r²SCAN+rVV10 run on ZrO2 with an amorphous structure, reaction Zr-O + CH3OH → Zr-OCH3 + H-O of one molecule with one Zr-O bond, prior to the molecule's arrival, at one 2.02 Å Zr–O bond chosen for a low transition state, attacked Zr bonded to 6 O, leaving O bonded to 3 Zr at 130° and 132° to it (remark: a learned potential made the glass) finished: Bader charge of the attacked Zr = 2.64 e, Bader charge of the leaving O = -1.32 e
r²SCAN+rVV10 run on amorphous Zr2Al2O7, reaction Zr-O + HCl → Zr-Cl + H-O of one molecule with one Zr-O bond, at one 2.18 Å bond picked as typical, with the attacked Zr bonded to 7 O, and the leaving O to 1 Al and 3 Zr at angles of 99°, 99° and 131° to the bond, before the molecule comes (remark: a learned potential made the glass) finished: Bader charge of the attacked Zr = 2.68 e, Bader charge of the leaving O = -1.48 e